Crystal	System	Functional	Remark	Result
alpha-Cl₃Ti	neutral titanium interstitial (Tiᵢ), 32-atom cell, Ti-rich	PET-OMat-S (machine-learned potential)	doubtful: it includes the strain energy of another functional's geometry	formation energy -0.56 eV
ε-In₂S₃	(0001)-oriented surface, 11.9 Å film	hybrid DFT (HSE06)	-	ionization energy 7.40 eV